Calculated properties

When a sheet of AgNCO (P21/m) (3 layers) is calculated with rVV10, the CBM depth below vacuum is 4.67 eV. When the (110) face of half-Heusler ScNiSb (F-43m, No. 216) (10.7-Å-thick slab) is calculated with HSE06, the CBM depth below vacuum is 3.65 eV. We ran PBEsol on the (10-10) face of ThNF (R-3m, No. 166) (3.4-Å-thick slab) and found that its CBM depth below vacuum is 3.72 eV. We ran HSE12 on the (100) surface of RbCrI3 (C2/m) (13.6 Å film) (remark: doubtful: the cell's symmetry or starting geometry may have kept it from a lower structure) and found that its CBM depth below vacuum is 2.94 eV. When the (11-20) face of SrPdF₆ (R-3m, No. 166) (3.6-Å-thick slab) is calculated with r2SCAN+rVV10, the CBM depth below vacuum is 6.12 eV. When the (11-20) face of K₄BeP₂ (R-3m, No. 166) (13.8-Å-thick slab) is calculated with HSEsol, the CBM depth below vacuum is 1.86 eV. When the (100) face of Cd₂Zn₃S₃Se₂ (Imm2, No. 44) (4.0-Å-thick slab) is calculated with HSE06, the CBM depth below vacuum is 3.23 eV. When a sheet of SnPt₂O₆ (C2/m, No. 12) (1 monolayer) is calculated with mTASK, the CBM depth below vacuum is 4.42 eV.